InGaZnO₄ in the amorphous phase, Ga atom (bonded to 4 O; 3.00 Å from the defect) at an O vacancy holding one H (charge +1; as H on metal; the missing O was bonded to 2 In, 1 Ga and 1 Zn; nearest metals In at 2.0 Å, Zn at 2.1 Å, Ga at 2.2 Å, In at 2.8 Å and Zn at 3.2 Å) by DFT (r2SCAN) (remark: such values missed their lab check; a learned potential made the glass) -> quadrupole coupling C_Q of ⁷¹Ga 18.4 MHz, field-gradient asymmetry η 0.45